Calculated properties

Within transition-state theory on r²SCAN+rVV10, the reaction HfCp2Me2 → Hf(C5H5)2Me* + Me* (HfCp2Me2 = bis(cyclopentadienyl)dimethylhafnium) at a full inhibitor layer of aniline (bound by aniline → C6H6N* + ½ H2; 2.7 per nm²) on bare W(110) surface (1.48 nm² cell, gas at 10 Pa) (remark: not checked against measurements; from a constrained structure, not a true saddle; its electronic state is in doubt; the final products' energy is unknown; with estimated vibrations) is found to have a log10 of the net rate per site in s⁻¹, ignoring competing reactions (150 °C) of -32.6, a log10 of the net rate per site in s⁻¹, ignoring competing reactions (250 °C) of -27.1 and a log10 of the net rate per site in s⁻¹, ignoring competing reactions (350 °C) of -23.4.

Within transition-state theory on r²SCAN+rVV10, (1,3-cyclohexadiene)(methylcyclopentadienyl)iridium adsorbed on bare Ru(0001) (1.01 nm² cell) (remark: crowded by its periodic images; the adsorbed molecule has a nearly broken bond) is found to have a Arrhenius activation energy of molecular desorption (250 °C) of 3.84 eV, a log10 of the prefactor of molecular desorption in s⁻¹ (250 °C) of 19.6, a log10 of the rate constant of molecular desorption in s⁻¹ (150 °C) of -26.2, a log10 of the rate constant of molecular desorption in s⁻¹ (250 °C) of -17.4, a log10 of the rate constant of molecular desorption in s⁻¹ (350 °C) of -11.5 and a log10 of the rate constant of molecular desorption in s⁻¹ (450 °C) of -7.3.

Within transition-state theory on r²SCAN+rVV10, the reaction [C6H5N]H* + SiH2(NEt2)2 → [C6H5N]SiH2(NEt2)* + HNEt2 (SiH2(NEt2)2 = bis(diethylamino)silane) at a full inhibitor layer of aniline (bound by aniline → C6H6N* + ½ H2; 5.4 per nm²), less one molecule per cell, on bare Cu(111) surface (1.48 nm² cell, gas at 10 Pa) (remark: not checked against measurements; a higher saddle may lie on the way; an unconfirmed saddle; with estimated vibrations) is found to have a log10 of the prefactor of the reaction from the adsorbed state in s⁻¹ (250 °C) of 12.2 and a log10 of the rate constant of the reaction from the adsorbed state in s⁻¹ (250 °C) of -10.6.

H2 adsorbed on AlN(0001) with 0.75 ML NH$_2$ and 0.25 ML NH$_3$ on the surface Al atoms, after the reaction N-H* + MoO$_2$Br$_2$ → N-MoO$_2$Br* + HBr (1.00 nm² cell) was studied in HSE06-D3(BJ)//r²SCAN+rVV10 (remark: not checked against measurements; the polar slab has an unscreened field; the precursor's own reaction is doubtful), where its molecular adsorption energy (negative if bound) equals -0.10 eV.